First-principles data

r²SCAN predicts that Rh diffusion by exchange with a vacancy in ruthenium monoaluminide (#221) (replacing ruthenium, with a ruthenium-site vacancy as its partner) has a Bader charge of Rh (at the transition state) of -1.99 e, a magnetic moment of Rh (at the transition state) of 0 μB, a relaxation volume (at the transition state) of 1.7 Å³, a shortest Rh-Al distance (at the transition state) of 2.57 Å and a shortest Rh-Ru distance (at the transition state) of 2.90 Å.